Computed values

At the HSE06 level, Nb on Zr's site next to Sr on Zr's site in monoclinic ZrO2 (P21/c) (charge -2, spin 1/2, about C1 symmetry, nucleus: Zr with 7 O at 2.06 to 2.27 Å, 3.41 Å from the atom with the most spin) (remark: hardly checked against measurements for such a metal; the isotropic part lacks core polarization) shows a Zr-91 spin-dipolar hyperfine constant A$_{dip}$ (A∥ = A$_{iso}$ + 2A_dip) of -0.46 MHz.
At the PBEsol on HSE06 geometries level, fluorine incorporated on the oxygen sublattice neighboring fluorine incorporated on the oxygen sublattice in HfZrO$_{4}$ (Pc) (polar orthorhombic phase, Hf and Zr in alternate (001) planes, charge +1, spin 1/2, on the O site with 1 Hf and 2 Zr at a mean 2.11 Å and the O site with 2 Hf and 1 Zr at a mean 2.11 Å, about C1 symmetry, nucleus: Zr with 5 O at 2.13 to 2.22 Å and 2 F at 2.18 to 2.33 Å, with the most spin) (remark: hardly checked against measurements for such a metal; this charge is never the stable one; the orbital term is left out, and may be large; the isotropic part lacks core polarization) shows a Zr-91 spin-dipolar hyperfine constant A$_{dip}$ (A∥ = A$_{iso}$ + 2A_dip) of -17.1 MHz.